Simulation summary

According to r²SCAN+rVV10, P63/mmc Co(10-10) on C2/m As2Te3(100) (remark: this method failed a lab check: work of separation) has a work of separation of 1.92 J/m². At the r²SCAN+rVV10 level, R-3m B13C2(0001) on C2/c CaAl4O7(110) (remark: this method failed a lab check: work of separation) shows a work of separation of 2.48 J/m². At the r²SCAN+rVV10 level, Im-3m Fe(100) on Pm-3m RbMnF3(100) (remark: this method failed a lab check: work of separation) shows a work of separation of 1.49 J/m². At the r²SCAN+rVV10 level, Pnma LaAsTe(001) on Fm-3m NaCl(110) shows a work of separation of 0.423 J/m², a shortest distance across of 2.94 Å and an interface dipole of 0.633 eV. At the r²SCAN+rVV10 level, P63mc MgTe(11-20) on P-3m1 CaZn2P2(10-11) shows a work of separation of 0.380 J/m², a shortest distance across of 2.63 Å and an interface dipole of 1.10 eV. At the r²SCAN+rVV10 level, R-3 ZnGeO3(0001) on P-3m1 CaZn2As2(0001) shows a work of separation of 1.06 J/m², a shortest distance across of 2.05 Å and an interface dipole of -0.511 eV. At the r²SCAN+rVV10 level, Pnma CaTiO3(010) on Fd-3m MgIn2S4(100) shows a work of separation of 0.710 J/m², a shortest distance across of 2.17 Å and an interface dipole of -1.11 eV. At the r²SCAN+rVV10 level, Im-3m Fe(110) on P42/nmc HfO2(101), lattice match 3 (remark: this method failed a lab check: work of separation) shows a work of separation of 1.73 J/m².